Simulation summary

We ran r2SCAN+rVV10 on barium iridium boride (Ba₅Ir₆B₆) (I4/mmm, No. 139) and found that its net magnetic moment μ is 0.03 μ_B/atom.

When the (101̄1) face of Nb-Tc-Al compound Nb₆Tc₇Al (R3̄, No. 148) is calculated with r2SCAN, the work function Φ is 4.09 eV.

When magnesium molybdenum nitride (Mg₃MoN₄) (I4̄3m, No. 217) is calculated with HSE06, the calculated bandgap is 2.03 eV.

We ran r2SCAN on Na2Si3O7 (P-421m) and found that its heat of formation is -2.78 eV per atom.

We ran HSE06 on silver cyanide (AgCN) (R3m, No. 160) and found that its calculated minimum direct band gap is 4.68 eV and its calculated band gap with SOC is 4.08 eV.

When the (102) face of palladium aluminum telluride (PdAlTe₂) (I4̄2d, No. 122) is calculated with r2SCAN+rVV10, the surface energy is 0.22 J/m².

We ran r2SCAN+rVV10 on AgS2 (P-1) and found that its mean atomic volume is 20.6 A^3/atom.

When the (100) face of KLiBaGeO₄ (I4̄, No. 82) is calculated with r2SCAN (remark: on (100), nearest to O), the energy barrier for dissociating gaseous H₂ on the surface (r²SCAN) is 0.27 eV, the kinetic barrier to dissociation of surface-bound H₂ with the r2SCAN meta-GGA is 0.36 eV, the ETS(H₂ dissociation, r²SCAN) is 0.27 eV and the final-state energy for H₂ dissociation onto adjacent sites (r2SCAN) is 0.25 eV.

We ran r2SCAN on the (101) face of Mg-Cu-Zn compound MgCuZn (Imma, No. 74) and found that its surface energy is 1.37 J/m².

When Co3AlSi5 (Imm2) is calculated with r2SCAN, the volumetric mass density is 4.94 g/cm3, the energy relative to the most stable decomposition products is 34 meV atom⁻¹, the cohesive energy is 4.95 eV per atom and the total DOS at the Fermi energy is 0.45 per eV per atom.

We ran HSE06 on Be₁₀AlCl₃F₂₀ (C2, No. 5) and found that its calculated bandgap is 6.99 eV.

We ran HSEsol on CuIn₁₇Sb₆S₃₆ (Pm, No. 6) and found that its mean atomic volume is 22.7 A^3/atom.